Simulation summary

Ti4CuLiS8 (F-43m), [111] axis strained uniaxially by +2% by GGA-PBE → volume 18.4 Å^3/atom
Rb2NaSbCl6 (Fm-3m) by WC → computed band gap 2.99 eV
AgRu3Si2 (P6/mmm) by SCAN → spin polarisation of the electronic states near the Fermi level -27.67 %, largest atomic spin magnetic moment 0.902 μB
Ti2SnSr3O9 (Cmmm) by MACE-MPA-0 (machine-learned potential) → volume 12.8 Å^3/atom
AlZnLuC2 (P-4m2) by GGA-PBE → ΔHf 0.02 eV per atom
FeCdSr2O4 (I4/mmm), -1.6% biaxial strain parallel to (100) by PET-OMat-S (machine-learned potential) → energy relative to the unstrained structure 4.961 meV atom⁻¹, mean in-plane stress σ∥ (positive = tensile) -3.354 GPa
orthorhombic perovskite yttrium orthoscandate, +4.5% biaxial strain parallel to (001) by GGA-PBE → largest O–ligand distance in the first coordination shell 2.502 angstrom, εzz (z normal to the (001) plane) -3.520 %
CoRuSi2 (P21) by MACE-MPA-0 (machine-learned potential) → volume 12.1 Å^3/atom